r2SCAN+rVV10 run on vacuum-separated HfO₂ (111) slab containing 5 cation planes and constructed from the non-centrosymmetric orthorhombic structure (space group Pca2_1), polarization along c, fluorine substituted for oxygen 2:1 on both surfaces, 2 O replaced per surface per 45 Å² cell (remark: not checked against measurements; includes the effect of the field from its faces' net charge) finished: excess stress per face along the cell's 7.11 Å edge (positive if tensile) = -0.28 N/m, excess stress per face perpendicular to the cell's 7.11 Å edge (positive if tensile) = 0.82 N/m, magnitude of the shear excess stress per face along the cell's 7.11 Å edge = 0.59 N/m